DFT results

- pre-reaction complex of the gas-phase ligand exchange WHCl₄ + BH₃ → WH₂Cl₃ + BH₂Cl, doublet state: ωB97M-V//ωB97X-D3(BJ) (ωB97X-V for some structures) (remark: not checked against measurements; strong spin-orbit coupling is left out) H(298 K) − ΣH(free reactants, 298 K) -101.5 kJ/mol
- molybdite (MoO₃), Wᵢ defect: HSE distance between W and its nearest neighbor O in the +6 charge state 1.84 Å, distance between W and its nearest neighbor O in the +5 charge state 1.80 Å, distance between W and its nearest neighbor O in the +3 charge state 1.77 Å, distance between W and its nearest neighbor O in the +2 charge state 1.75 Å, distance between W and its nearest neighbor O in the +1 charge state 1.83 Å, distance between W and its nearest neighbor O in the 0 charge state 1.82 Å